We ran r2SCAN shifted to the HSE06 gap on monoclinic CsPd(SO4)2 in C2/m and found that its refractive index at 589 nm (at 40° from a) is 1.83, its refractive index at 589 nm (at 36° from c) is 2.02 and its refractive index at 589 nm (along b) is 2.05.
We ran r2SCAN+U shifted to the HSE06 gap on triclinic AgCoPO4 in P-1 and found that its refractive index at 589 nm (at 31° from c) is 1.85, its refractive index at 589 nm (at 47° from b) is 1.87 and its refractive index at 589 nm (at 7° from a) is 1.89.
We ran r2SCAN shifted to the HSE06 gap on trigonal Ca3Ga3SbSi2O14 in P321 and found that its refractive index at 589 nm (across c) is 1.75 and its refractive index at 589 nm (along c) is 1.77.
We ran r2SCAN+rVV10 shifted to the HSE06 gap on monoclinic RbCeBr5 in C2/c and found that its refractive index at 589 nm (at 10° from c) is 2.08, its refractive index at 589 nm (along b) is 2.25 and its refractive index at 589 nm (nearly perpendicular to the bc plane) is 2.29.
We ran r2SCAN+U shifted to the HSE06 gap on orthorhombic MgCrSi2O6 in Pbca and found that its refractive index at 589 nm (along a) is 1.70, its refractive index at 589 nm (along b) is 1.70 and its refractive index at 589 nm (along c) is 1.68.
When monoclinic IrBrCl2 in Cm is calculated with r2SCAN+rVV10 shifted to the HSE06 gap, the refractive index at 589 nm (at 5° from c) is 2.17, the refractive index at 589 nm (along b) is 2.40 and the refractive index at 589 nm (nearly perpendicular to the bc plane) is 2.44.
We ran r2SCAN+rVV10 shifted to the HSE06 gap on orthorhombic CsNaAg2Cl4 in I222 and found that its refractive index at 589 nm (along a) is 1.82, its refractive index at 589 nm (along b) is 1.80 and its refractive index at 589 nm (along c) is 1.76.
We ran r2SCAN shifted to the HSE06 gap on monoclinic CsBeUN3 in P21/m and found that its refractive index at 589 nm (at 31° from a) is 2.13, its refractive index at 589 nm (at 56° from c) is 2.67 and its refractive index at 589 nm (along b) is 2.71.